ωB97X-D3(BJ) gives the gas-phase silylation Cu(iPr-amd) + Si2H6 → Cu(SiH3) + SiH3N(C(CH3)(NCH(CH3)2))(CH(CH3)2) (iPr-amd: N,N'-diisopropylacetamidinate) a Cu-N distance (reacting bond in the first reactant) of 2.02 Å, a Cu-N Mayer bond order (reacting bond in the first reactant) of 0.97, a Hirshfeld charge on the Cu in the first reactant of 0.36 e, a Si-Si distance (reacting bond in the second reactant) of 2.33 Å, a Si-Si Mayer bond order (reacting bond in the second reactant) of 0.95 and a Hirshfeld charge on the Si at the reaction site in the second reactant of 0.2 e. ωB97X-D3(BJ) predicts that the gas-phase ligand exchange Cu(iPr-amd) + SiH2Cl2 → CuCl + SiH2ClN(C(CH3)(NCH(CH3)2))(CH(CH3)2) (iPr-amd: N,N'-diisopropylacetamidinate) has a Cu-N distance (reacting bond in the first reactant) of 2.02 Å, a Cu-N Mayer bond order (reacting bond in the first reactant) of 0.97, a Hirshfeld charge on the Cu in the first reactant of 0.36 e, a Si-Cl distance (reacting bond in the second reactant) of 2.04 Å, a Si-Cl Mayer bond order (reacting bond in the second reactant) of 1.18 and a Hirshfeld charge on the Si in the second reactant of 0.35 e. PBE0-D3(BJ) predicts that gaseous Cu(nacnac)(C2Me2) (C2Me2: 2-butyne, nacnac: N,N'-dimethyl-2,4-pentanediiminato) has a Cu-N distance (centre to ligand) of 1.928 Å, a Cu-C distance (centre to ligand) of 1.930 Å, an intrinsic atomic orbital charge on the central Cu of 0.94 e and a Bader charge on the central Cu of 0.72 e. ωB97X-D3(BJ) gives the transition state of the gas-phase protolysis Cu(iPr-amd) + N2H4 → Cu(NH2NH) + HiPr-amd (singlet path; HiPr-amd: N,N'-diisopropylacetamidine, iPr-amd: N,N'-diisopropylacetamidinate) a Cu-N distance (breaking bond) of 1.92 Å, a Cu-N Mayer bond order (breaking bond) of 0.57, a H-N distance (breaking bond) of 1.35 Å, a H-N Mayer bond order (breaking bond) of 0.57, a Cu-N distance (forming bond) of 1.93 Å and a Cu-N Mayer bond order (forming bond) of 0.69.